DFT results

1. single O vacancy near where noncrystalline Al₂O₃ meets the (001) face of SnO, d = 6.1 Å from interface 2 into a-Al₂O₃, local coordination 3 × Al: HSE06+D3(BJ) (remark: one site in one model; shallow levels aren't counted; a lower structure may be missing) stable charge across the gap of SnO 2 e